Calculated properties

Formula, Symmetry, System, experiment, Theory, Remark, Specific surface energy [J m-2]
monoclinic intermetallic Co3NiCu2, "C2/m, No. 12", "(100)-oriented surface, 4.1 Å thick film", -, PBE, -, 1.74
hexagonal intermetallic Sc2Al, "P63/mmc, No. 194", "(10-10)-oriented surface, 12.7 Å thick film", -, PET-MAD-S 1.6 (machine-learned potential), -, 1.58
orthorhombic intermetallic SrAg2, "Imma, No. 74", "(110)-oriented surface, 8.0 Å thick film", -, MACE-MPA-0 (machine-learned potential), -, 0.64
rhombohedral indium gallium aluminum phosphide In2Ga2AlP5, "R3m, No. 160", "(11-20)-oriented surface, 6.0 Å thick film", -, r2SCAN, doubtful: it includes the strain energy of another functional's geometry, 0.85
tetragonal PbWO4, -, "(001)-oriented surface, 11.9 Å thick film", -, PET-OMat-S (machine-learned potential), -, 0.22
C16 Zr2Ni, I4/mcm, "(101) surface, 6.1 Å film", -, PBE, -, 1.73
trigonal lithium zinc silicide Li2ZnSi3, "P3m1, No. 156", "(11-20)-oriented surface, 4.1 Å thick film", -, optB86b-vdW, doubtful: it includes the strain energy of another functional's geometry, 0.90
tetragonal cobalt nickel silicide CoNiSi4, "I41/amd, No. 141", "(110)-oriented surface, 5.7 Å thick film", -, SevenNet-l3i5 (machine-learned potential), -, 1.42
chalcopyrite CuGaSe2, I-42d, "(110) surface, 12.0 Å film", -, PET-OMat-S (machine-learned potential), -, 0.32
monoclinic ordered InAs0.5Sb0.5, "Cm, No. 8", "(010)-oriented surface, 8.5 Å thick film", -, PET-OMat-S (machine-learned potential), -, 0.25
BiPO4, Cmcm, "(001) surface, 7.2 Å film", -, r2SCAN, -, 0.39
α-Ti, -, "(0001)-oriented surface, 6.9 Å thick film", Ti (P63/mmc): mean surface energy = 1.7 J/m², LDA, -, 2.27